Task: estimate the r2SCAN-D4//ωB97X-D3(BJ) result for the gas-phase ion-pair formation e⁻ + BH3(thf) → BH2(thf)⁺ + H⁻ + e⁻ (thf: tetrahydrofuran) (remark: not checked against measurements).
Answer: thermodynamic threshold (T = 0 K) 8.27 eV

Q: What does r2SCAN molecular dynamics give for one impact of a neutral 25 eV H atom on monoclinic-phase HfO$_2$($\bar{1}$11) without adsorbates (incident along the normal, aimed at a point 0.1 Å from the highest Hf atom, on a line that passes 1.69 Å from O at the top and 0.10 Å from Hf 0.9 Å below the top, slab at 0 K, depths below the host's highest atom, negative above it) (remark: one trajectory, not a mean)?
A: The slab kinetic energy at 0.1 fs is 0.00 eV, the slab kinetic energy at 1 fs is 0.00 eV, the slab kinetic energy at 1.9 fs is 0.00 eV, the slab kinetic energy at 2.9 fs is 0.00 eV, the slab kinetic energy at 3.8 fs is 0.00 eV and the slab kinetic energy at 4.7 fs is 0.11 eV.